the surface step CHCHCHCH(C)O* + O* → CHCCHCH(C)O* + OH* on the (111) face of molybdenum was studied in r²SCAN+rVV10//rev-vdW-DF2 (remark: the same calculation in rev-vdW-DF2 missed its lab check), where its E_act vs. separately adsorbed reactants equals 1.66 eV.
Within RPBE//rev-vdW-DF2, the surface step CCHCH2CCCH2CH2CHO* + O* → CCHCH2CCCH2CH2CO* + OH* on the (0001) face of ruthenium (remark: a lower path, on which other bonds change too, may exist) is found to have an E_act vs. separately adsorbed reactants of 1.56 eV.
Within rev-vdW-DF2, the surface step Rh(CH2CHCH2)3* + H* → Rh(CH2CHCH2)2* + CH3CHCH2* on the (211) face of rhodium (remark: this method missed its lab check; the saddle is only one stage's, and another may be higher; DFT didn't follow the whole path) is found to have an E_act vs. separately adsorbed reactants of 1.07 eV.